Calculated properties

We ran r2SCAN+D4 on BSe (boron monoselenide) (P3̄m1) and found that its hole effective mass (harmonic mean over directions) is 0.595 m0.
We ran DFT-PBEsol on K₂OsBr₆ (potassium hexabromoosmate) (C2/m) and found that its magnetization M is 0.2 μ_B/atom.
We ran MACE-MPA-0 (machine-learned potential) on Sc3Cu3SeS5 (P31m) and found that its bulk modulus is 80 GPa.
We ran DFT (LDA) on the TiW₂NbO₈(010) surface (Cmm2) (10.3 Å film) and found that its work function is 4.3 eV.
When silver on the platinum site in Fe₆CoPt (Pmmm) (1 in 4) is calculated with DFT-PBEsol, the energy of substitution is 1.5 eV.
We ran DFT-HSE06 on SrSnH₆ (R3̄) and found that its calculated E_g is 2.0 eV.
When chlorine on the fluorine site (site 1 of 3) in NiBF₅ (C2/c) (1 in 20) is calculated with DFT-r2SCAN (remark: not the ground state), the lattice constant a is 7.427 angstrom, the b-axis lattice constant is 7.234 angstrom, the c is 7.370 angstrom, the average distance from the dopant site to its 2 nearest neighbors is 2.223 angstrom and the relative variation of the volume per atom is 5.679 %.
We ran HISS on the (100) surface of CdHgSSe (Pmn21) (6.3 Å film) and found that its ionisation energy is 6.6 eV.